Computed values

Within DFT-r2SCAN, a (10-10) slab of AlMnGd₃S₇ (space group P6₃) (outermost layer half a plane of Mn, subsurface 2 S) is found to have a tensile surface stress averaged over directions of -0.2 N/m.
A (10-10) slab of AlNiHo (space group P-62m) (outermost layer Ho, subsurface Ni) was studied in DFT-r2SCAN, where its tensile surface stress averaged over directions equals 0.6 N/m.
Within DFT-r2SCAN, a (010) slab of silver pyrosulfate (Ag₂S₂O₇) (space group P-1) (outermost layer O, subsurface O) is found to have a tensile surface stress averaged over directions of 0.5 N/m.
Within DFT-r2SCAN, the (101) surface of CaNi4Sn2 (space group I4/mcm) (ending in Ni over Sn) is found to have a tensile surface stress averaged over directions of 1.0 N/m.
A (102) slab of ZnCd₃Te₄ (space group I-42m) (outermost layer Te, subsurface Cd₃ZnTe₂) was studied in r²SCAN+rVV10, where its tensile surface stress averaged over directions equals 0.3 N/m.
The (116) surface of ThSiTe (space group I4/mmm) (ending in Te over Th) was studied in r²SCAN+rVV10, where its tensile surface stress averaged over directions equals 0.4 N/m.
Within DFT-r2SCAN, the (10-10) surface of BiHfSbO6 (space group P-31c) (ending in half a plane of Bi2O4 over HfSb) is found to have a tensile surface stress averaged over directions of -0.2 N/m.
Within DFT-r2SCAN, a (121) slab of vysotskite (palladium(II) sulfide) (outermost layer S, subsurface S and Pd) is found to have a tensile surface stress averaged over directions of 0.7 N/m.
A (130) slab of Zr₂CuLaN₄ (space group Cmcm) (outermost layer half a plane of Cu, subsurface LaN) was studied in DFT-r2SCAN, where its tensile surface stress averaged over directions equals 2.5 N/m.
A (010) slab of Ga₂PtSc (space group Cmcm) (outermost layer Pt, subsurface 2 Ga) was studied in DFT-r2SCAN, where its tensile surface stress averaged over directions equals 1.8 N/m.
A (001) slab of InBiS₃ (space group Pnma) (outermost layer S, subsurface Bi) was studied in r²SCAN+rVV10, where its tensile surface stress averaged over directions equals 0.2 N/m.
Within DFT-r2SCAN, a (10-10) slab of SnAgHo (space group P6₃mc) (outermost layer half a plane of Ho, subsurface AgSn) is found to have a tensile surface stress averaged over directions of -0.7 N/m.
A (001) slab of Zn₄AgLa₅ (space group P4/mmm) (outermost layer half a plane of Ag, subsurface La) was studied in DFT-r2SCAN, where its tensile surface stress averaged over directions equals 0.7 N/m.
A (10-10) slab of Al₃RuZr₂ (space group P6₃/mmc) (outermost layer Zr₂Al, subsurface 2 Al) was studied in DFT-r2SCAN, where its tensile surface stress averaged over directions equals 2.7 N/m.
A (210) slab of cubic strontium disilicide (outermost layer Si, subsurface Si and Si) was studied in DFT-r2SCAN, where its tensile surface stress averaged over directions equals 1.1 N/m.
Within DFT-r2SCAN, the (103) surface of YPd2Si2 (space group I4/mmm) (ending in Pd over Si) is found to have a tensile surface stress averaged over directions of 1.1 N/m.
The (103) surface of HoFe2Ge2 (space group I4/mmm) (ending in Fe over Ge) was studied in DFT-r2SCAN, where its tensile surface stress averaged over directions equals 0.8 N/m.
The (110) surface of PdAl (space group P213) (ending in Al over PdAl) was studied in DFT-r2SCAN, where its tensile surface stress averaged over directions equals 1.4 N/m.
Within DFT-r2SCAN, a (001) slab of Y₃PrS₆ (space group P2₁/m) (outermost layer S, subsurface YS) (remark: 4f levels left out) is found to have a tensile surface stress averaged over directions of 0.7 N/m.
A (010) slab of Pt₃YBa₄O₁₂ (space group C2/m) (outermost layer 2 O, subsurface 2 O and Ba₄YPt₃O₄) was studied in DFT-r2SCAN, where its tensile surface stress averaged over directions equals -0.3 N/m.
A (01-12) slab of platinum monoboride (PtB) (space group R-3m) (outermost layer B, subsurface Pt) was studied in DFT-r2SCAN, where its tensile surface stress averaged over directions equals 2.9 N/m.
A (110) slab of NaBPh4 (C₂₄H₂₀BNa) (space group I-42m) (outermost layer H, subsurface C) was studied in r²SCAN+rVV10, where its tensile surface stress averaged over directions equals 0.0 N/m.
Within DFT-r2SCAN, a (10-10) slab of InRhLa (space group P-62m) (outermost layer La, subsurface Rh) is found to have a tensile surface stress averaged over directions of 1.0 N/m.
The (010) surface of K3Ag2F7 (space group Ccce) (ending in F over K) was studied in DFT-r2SCAN, where its tensile surface stress averaged over directions equals 0.4 N/m.